DFT results

At the collision-limit rate theory on PW6B95-D3(BJ)//ωB97X-D3(BJ) (ωB97X-V for some structures) level, the gas-phase protolysis Ni(acac)2 + N2H4 → Ni(NH2NH)(acac) + Hacac (Hacac: acetylacetone (enol), acac: acetylacetonate) (remark: the same calculation in ωB97M-V missed its lab check on rates; no saddle was found, and the real rate may be far lower; a ground state's spin is unsure; needs a change of spin, so may be far slower) shows a base-10 logarithm of an upper bound to the triplet-path bimolecular rate constant in cm³ molecule⁻¹ s⁻¹ at 100 °C in the high-pressure limit of -19.5, a base-10 logarithm of an upper bound to the triplet-path bimolecular rate constant in cm³ molecule⁻¹ s⁻¹ at 200 °C in the high-pressure limit of -17.3, a base-10 logarithm of an upper bound to the triplet-path bimolecular rate constant in cm³ molecule⁻¹ s⁻¹ at 300 °C in the high-pressure limit of -15.8 and a base-10 logarithm of an upper bound to the triplet-path bimolecular rate constant in cm³ molecule⁻¹ s⁻¹ at 400 °C in the high-pressure limit of -14.8.

At the collision-limit rate theory on CCSD(T)//ωB97X-D3(BJ) level, the gas-phase ligand exchange AlF3 + SiH3N(CH3)2 → Al(N(CH3)2)F2 + SiH3F (remark: not checked against measurements; no saddle was found, and the real rate may be far lower; the pair may be trapped as a complex) shows a log10 k∞ at 100 °C (upper limit, k∞ in cm³ molecule⁻¹ s⁻¹) of -10.2, a log10 k∞ at 200 °C (upper limit, k∞ in cm³ molecule⁻¹ s⁻¹) of -10.2, a log10 k∞ at 300 °C (upper limit, k∞ in cm³ molecule⁻¹ s⁻¹) of -10.1 and a log10 k∞ at 400 °C (upper limit, k∞ in cm³ molecule⁻¹ s⁻¹) of -10.1.

At the collision-limit rate theory on CCSD(T)//ωB97X-D3(BJ) level, the gas-phase reaction Al(CH3CH(CH3)O)(CH3)2 + B(OH)(OSiH3)2 → Al(OB(OSiH3)2)(CH3)2 + CH3CH(CH3)OH (second reactant: a molecular model of boron's hydroxyl; surface modeled: silica) (remark: not checked against measurements; no saddle was found, and the real rate may be far lower; the pair has a much lower bound form, so the molecule may stay on the site instead; the new group bends back onto the metal, which a surface may not allow) shows a log10 k∞ at 100 °C (upper limit, k∞ in cm³ molecule⁻¹ s⁻¹) of -9.6, a log10 k∞ at 200 °C (upper limit, k∞ in cm³ molecule⁻¹ s⁻¹) of -9.6, a log10 k∞ at 300 °C (upper limit, k∞ in cm³ molecule⁻¹ s⁻¹) of -9.6 and a log10 k∞ at 400 °C (upper limit, k∞ in cm³ molecule⁻¹ s⁻¹) of -9.6.

At the collision theory for hard spheres 5 Å across level, the gas-phase reaction MoOF4 + Si(OSiH3)3 → MoOF3 + SiF(OSiH3)3 (second reactant: a molecular model of an E′ centre, which is a threefold Si with an unpaired electron; surface modeled: silica) (remark: not checked against measurements; no saddle was found, and the real rate may be far lower) shows a log10 k∞ at 100 °C (upper limit, k∞ in cm³ molecule⁻¹ s⁻¹) of -9.6, a log10 k∞ at 200 °C (upper limit, k∞ in cm³ molecule⁻¹ s⁻¹) of -9.6, a log10 k∞ at 300 °C (upper limit, k∞ in cm³ molecule⁻¹ s⁻¹) of -9.5 and a log10 k∞ at 400 °C (upper limit, k∞ in cm³ molecule⁻¹ s⁻¹) of -9.5.

At the collision-limit rate theory on r2SCAN-D4//ωB97X-D3(BJ) level, the gas-phase reaction CuCl + HCOOH → Cu(HCOO) + HCl (remark: the same calculation in ωB97M-V missed its lab check on rates; no saddle was found, and the real rate may be far lower; the pair may be trapped as a complex) shows a log10 k∞ at 100 °C (upper limit, k∞ in cm³ molecule⁻¹ s⁻¹) of -15.9, a log10 k∞ at 200 °C (upper limit, k∞ in cm³ molecule⁻¹ s⁻¹) of -14.5, a log10 k∞ at 300 °C (upper limit, k∞ in cm³ molecule⁻¹ s⁻¹) of -13.7 and a log10 k∞ at 400 °C (upper limit, k∞ in cm³ molecule⁻¹ s⁻¹) of -13.0.

At the collision-limit rate theory on CCSD(T)//ωB97X-D3(BJ) level, RhCl(CO)2 + SiH3N(CH3)2 → Rh(N(CH3)2)(CO)2 + SiH3Cl (ligand exchange, gas phase) (remark: not checked against measurements; no saddle was found, and the real rate may be far lower; the pair may be trapped as a complex) shows a log10 k∞ at 100 °C (upper limit, k∞ in cm³ molecule⁻¹ s⁻¹) of -12.3, a log10 k∞ at 200 °C (upper limit, k∞ in cm³ molecule⁻¹ s⁻¹) of -11.9, a log10 k∞ at 300 °C (upper limit, k∞ in cm³ molecule⁻¹ s⁻¹) of -11.7 and a log10 k∞ at 400 °C (upper limit, k∞ in cm³ molecule⁻¹ s⁻¹) of -11.5.

According to collision theory for hard spheres 5 Å across, the ligand-exchange pathway from RhCl3 + Al(CH3)3 to Rh(CH3)Cl2 + Al(CH3)2Cl in the gas phase (remark: not checked against measurements; no saddle was found, and the real rate may be far lower; needs a change of spin, so may be far slower; the pair may be trapped as a complex) has a log₁₀ k∞ at 100 °C (upper limit, singlet PES, k∞ in cm³ molec⁻¹ s⁻¹) of -9.5, a log₁₀ k∞ at 200 °C (upper limit, singlet PES, k∞ in cm³ molec⁻¹ s⁻¹) of -9.5, a log₁₀ k∞ at 300 °C (upper limit, singlet PES, k∞ in cm³ molec⁻¹ s⁻¹) of -9.4 and a log₁₀ k∞ at 400 °C (upper limit, singlet PES, k∞ in cm³ molec⁻¹ s⁻¹) of -9.4.

At the collision theory for hard spheres 5 Å across level, the gas-phase ligand exchange Al(CH3)3 + AlI3 → Al(CH3)2I + Al(CH3)I2 (remark: not checked against measurements; no saddle was found, and the real rate may be far lower) shows a log10 k∞ at 100 °C (upper limit, k∞ in cm³ molecule⁻¹ s⁻¹) of -9.5, a log10 k∞ at 200 °C (upper limit, k∞ in cm³ molecule⁻¹ s⁻¹) of -9.5, a log10 k∞ at 300 °C (upper limit, k∞ in cm³ molecule⁻¹ s⁻¹) of -9.5 and a log10 k∞ at 400 °C (upper limit, k∞ in cm³ molecule⁻¹ s⁻¹) of -9.4.

At the collision-limit rate theory on PBE0-D3(BJ)//ωB97X-D3(BJ) level, the gas-phase reaction Al(CH3CH(CH3)O)(CH3)2 + Si(OH)(OSiH3)3 → Al(CH3)2(OH) + Si(OSiH3)3(OCH(CH3)2) (second reactant: a molecular model of a lone silanol; surface modeled: silica) (remark: not checked against measurements; no saddle was found, and the real rate may be far lower) shows a log10 k∞ at 100 °C (upper limit, k∞ in cm³ molecule⁻¹ s⁻¹) of -9.9, a log10 k∞ at 200 °C (upper limit, k∞ in cm³ molecule⁻¹ s⁻¹) of -10.0, a log10 k∞ at 300 °C (upper limit, k∞ in cm³ molecule⁻¹ s⁻¹) of -10.1 and a log10 k∞ at 400 °C (upper limit, k∞ in cm³ molecule⁻¹ s⁻¹) of -10.1.

At the collision-limit rate theory on PBE0-D3(BJ)//ωB97X-D3(BJ) level, the ligand-exchange pathway from Zn(CH3)2 + AlH3 to ZnH(CH3) + AlH2(CH3) in the gas phase (remark: not checked against measurements; no saddle was found, and the real rate may be far lower) shows a log10 k∞ at 100 °C (upper limit, k∞ in cm³ molecule⁻¹ s⁻¹) of -9.3, a log10 k∞ at 200 °C (upper limit, k∞ in cm³ molecule⁻¹ s⁻¹) of -9.3, a log10 k∞ at 300 °C (upper limit, k∞ in cm³ molecule⁻¹ s⁻¹) of -9.2 and a log10 k∞ at 400 °C (upper limit, k∞ in cm³ molecule⁻¹ s⁻¹) of -9.2.

According to collision-limit rate theory on ωB97M-V//ωB97X-D3(BJ), the ligand-exchange pathway from HfCl4 + Al(CH3)3 to Hf(CH3)Cl3 + Al(CH3)2Cl in the gas phase (remark: not checked against measurements; no saddle was found, and the real rate may be far lower) has a log10 k∞ at 100 °C (upper limit, k∞ in cm³ molecule⁻¹ s⁻¹) of -10.1, a log10 k∞ at 200 °C (upper limit, k∞ in cm³ molecule⁻¹ s⁻¹) of -9.8, a log10 k∞ at 300 °C (upper limit, k∞ in cm³ molecule⁻¹ s⁻¹) of -9.7 and a log10 k∞ at 400 °C (upper limit, k∞ in cm³ molecule⁻¹ s⁻¹) of -9.6.

At the collision-limit rate theory on CCSD(T)//ωB97X-D3(BJ) level, the ligand-exchange pathway from MoBr4 + BH3 to MoHBr3 + BH2Br in the gas phase (remark: not checked against measurements; no saddle was found, and the real rate may be far lower) shows a log10 k∞ at 100 °C (upper limit, k∞ in cm³ molecule⁻¹ s⁻¹) of -11.6, a log10 k∞ at 200 °C (upper limit, k∞ in cm³ molecule⁻¹ s⁻¹) of -10.7, a log10 k∞ at 300 °C (upper limit, k∞ in cm³ molecule⁻¹ s⁻¹) of -10.1 and a log10 k∞ at 400 °C (upper limit, k∞ in cm³ molecule⁻¹ s⁻¹) of -9.7.

At the collision theory for hard spheres 5 Å across level, the gas-phase insertion reaction of SiH2 with MoCl5 giving Mo(SiH2Cl)Cl4 (remark: not checked against measurements; no saddle was found, and the real rate may be far lower; may be far slower at low pressure) shows a log10 k∞ at 100 °C (upper limit, k∞ in cm³ molecule⁻¹ s⁻¹) of -9.4, a log10 k∞ at 200 °C (upper limit, k∞ in cm³ molecule⁻¹ s⁻¹) of -9.3, a log10 k∞ at 300 °C (upper limit, k∞ in cm³ molecule⁻¹ s⁻¹) of -9.3 and a log10 k∞ at 400 °C (upper limit, k∞ in cm³ molecule⁻¹ s⁻¹) of -9.2.

At the collision-limit rate theory on PBE0-D3(BJ)//ωB97X-D3(BJ) level, the gas-phase ligand exchange ZnCl2 + SiH3N(CH3)2 → Zn(N(CH3)2)Cl + SiH3Cl (remark: not checked against measurements; no saddle was found, and the real rate may be far lower) shows a log10 k∞ at 100 °C (upper limit, k∞ in cm³ molecule⁻¹ s⁻¹) of -19.3, a log10 k∞ at 200 °C (upper limit, k∞ in cm³ molecule⁻¹ s⁻¹) of -17.1, a log10 k∞ at 300 °C (upper limit, k∞ in cm³ molecule⁻¹ s⁻¹) of -15.7 and a log10 k∞ at 400 °C (upper limit, k∞ in cm³ molecule⁻¹ s⁻¹) of -14.7.

At the collision-limit rate theory on PBE0-D3(BJ)//ωB97X-D3(BJ) level, the ligand-exchange pathway from TaBr5 + BH3 to TaHBr4 + BH2Br in the gas phase (remark: not checked against measurements; no saddle was found, and the real rate may be far lower) shows a log10 k∞ at 100 °C (upper limit, k∞ in cm³ molecule⁻¹ s⁻¹) of -11.1, a log10 k∞ at 200 °C (upper limit, k∞ in cm³ molecule⁻¹ s⁻¹) of -10.4, a log10 k∞ at 300 °C (upper limit, k∞ in cm³ molecule⁻¹ s⁻¹) of -10.0 and a log10 k∞ at 400 °C (upper limit, k∞ in cm³ molecule⁻¹ s⁻¹) of -9.7.

According to collision-limit rate theory on ωB97M-V//ωB97X-D3(BJ), the gas-phase ligand exchange via proton transfer PtCl2(CO)2 + HN(CH3)2 → Pt(N(CH3)2)Cl(CO)2 + HCl (remark: this method missed its lab check on rates; no saddle was found, and the real rate may be far lower) has a log10 k∞ at 100 °C (upper limit, k∞ in cm³ molecule⁻¹ s⁻¹) of -22.2, a log10 k∞ at 200 °C (upper limit, k∞ in cm³ molecule⁻¹ s⁻¹) of -19.8, a log10 k∞ at 300 °C (upper limit, k∞ in cm³ molecule⁻¹ s⁻¹) of -18.1 and a log10 k∞ at 400 °C (upper limit, k∞ in cm³ molecule⁻¹ s⁻¹) of -17.0.